Calculated properties

Within r²SCAN, SnMoO₂ [#12] is found to have a mass per unit volume of 6.99 g/cm3.
MgCdS2 [P-4m2] was studied in r²SCAN, where its mass per unit volume equals 3.48 g/cm3, its ΔE vs. competing phases equals 17 meV per atom and its cohesive energy per atom equals 3.40 eV atom⁻¹.
Within r²SCAN+rVV10, MgHgSn2As4 [I-4] is found to have a mass per unit volume of 5.71 g/cm3, a ΔE vs. competing phases of 13 meV per atom and a cohesive energy per atom of 2.93 eV atom⁻¹.
Within r²SCAN+rVV10, Na₂HgSnSe₄ [#82] is found to have a mass per unit volume of 4.74 g/cm3, a ΔE vs. competing phases of 45 meV per atom and a cohesive energy per atom of 2.89 eV atom⁻¹.